First-principles data

Formula; Case; Theory; Remark; Share of N in the valence band edge; Share of O in the valence band edge; Share of Ti in the valence band edge; Share of Ti in the conduction band edge; Share of O in the conduction band edge
perovskite SrTiO3 with 1 La for Sr and 1 N for O in 4 formula units; lowest arrangement found, stress-free, space group P1; r2SCAN+rVV10; not checked against measurements; 0.45; 0.44; 0.05; 0.92; 0.05